Q: What does a fit to the RPA's screening (on r2SCAN's bands) give for the rubidium lutetium zinc selenide RbLuZnSe3 [Cmcm]?
A: The inverse screening length is 1.22 Å⁻¹.

Task: estimate the HSE06, on the structure from r2SCAN+U result for Na2FeAlSi4O12 [C2].
Answer: electronic contribution to the dielectric constant 2.93

Task: estimate the DFT (r2SCAN) result for the zinc ruthenium oxide ZnRuO4 [P2/c].
Answer: K_0 162 GPa

Task: estimate the DFT (r2SCAN) result for the (1-10) surface plane of Ca4MgAl2Si3O14 [P1] (remark: perhaps lowered by a distortion).
Answer: γ_surf 1.14 J m⁻²

Task: estimate the r2SCAN, from the Fermi surface result for the yttrium telluride Y3Te2 [R-3m].
Answer: ⟨ħω_p⟩ 1.91 eV

Q: What does DFT (r2SCAN) give for Zr3InH2 [P4/mmm]?
A: The magnetic moment per atom is 0.00 μB/atom.

Q: What does DFT (r2SCAN) give for SrRh2P2 [I4/mmm]?
A: The modulus of rigidity (G) is 41 GPa and the Young's modulus (Y) is 108 GPa.

Task: estimate the DFT (r2SCAN) result for the (101) surface plane of platinum zinc germanide PtZnGe [Pnma].
Answer: γ_surf 0.68 J m⁻²

Q: What does hybrid DFT (HSE06) give for the sodium tantalum nitride NaTaN2 [R-3m]?
A: The theoretical smallest valence-to-conduction band separation at the same k-point is 2.93 eV.

Task: estimate the hybrid DFT (HSE06) result for the manganese indium aluminum sulfide MnInAlS4 [R3m].
Answer: theoretical energy gap 1.79 eV

Q: What does DFT (r2SCAN) give for the (100) surface of LiBa3Ti5Ta3O21 [Cmc21]?
A: The γ_surf is 1.25 J m⁻².

Q: What does DFT (r2SCAN) give for the (112) surface plane of Cu2BeGeSe4 [I-4] (remark: may be polar)?
A: The γ_surf is 0.52 J m⁻².

Task: estimate the DFT (r2SCAN) result for the Ti-Pd compound Ti3Pd2 [I4/mmm].
Answer: magnetic moment per atom 0.00 μB/atom

Q: What does DFT (r2SCAN) give for the (100) surface of FeAl3Si2 [I4cm] (no spin)?
A: The work function φ is 4.33 eV.

Q: What does DFT (r2SCAN) give for the titanium nickel silicide Ti2NiSi2 [C2/m]?
A: The K_0 is 171 GPa.

Task: estimate the DFT (r2SCAN) result for the (111) surface of Th3In2C [P4132].
Answer: γ_surf 1.01 J m⁻²